Simulation summary

PBE0-D3(BJ)//ωB97X-D3(BJ) run on the gas-phase protolysis RhCl(CO)2 + CH3C(O)OH → Rh(CH3C(O)O)(CO)2 + HCl (remark: the same calculation in ωB97M-V missed its lab check on activation energies) finished: ΔH‡(298 K) relative to separated reactants on the singlet surface = -21.8 kJ mol⁻¹